With PBE+U, we obtain for Gd6Rh4Te15 in C2/m, #12 a unit cell dimension a of 29.16 angstrom, a b-axis length of 4.166 angstrom, a cell length c of 11.79 angstrom and a conventional-cell β of 97.30 deg.
Calculations on ZrTiO4 (zirconium titanate) in Cmmm, #65 (biaxially strained by +2% in the (001) plane) with DFT (r2SCAN) (remark: doubtful) yield an electron band mass of 0.92 m_e.